LiMgPdAu (F-43m) by PET-OMat-S (machine-learned potential) -> E_f -0.54 eV per atom